Crystal  Space group  Method  Magnetization M [Bohr magnetons per atom]
Al2(CN2)3  R-3c  HSE06  0.00